Simulation summary

1. Co2Pt2Ni3 [R3m], (11-20) surface, 3.9 Å film: DFT (PBEsol) surface energy 2.4 J/m2
2. ScFe4P2 [#136], (100) slab, slab thickness = 10.2 Å: hybrid DFT (HSE06) (remark: doubtful: it includes the strain energy of another functional's geometry) surface energy 1.8 J/m2
3. Ba5SrMg4 [#123], Li substituting for Mg (site 1 of 2), 1 of 16 replaced: DFT (PBEsol) substitution energy 0.2 eV
4. TiVC [#119], neutral C-site vacancy (next to 2 Ti and 4 V), 30-atom simulation cell, with respect to the elemental phases: MACE-MPA-0 (machine-learned potential) formation energy 1.8 eV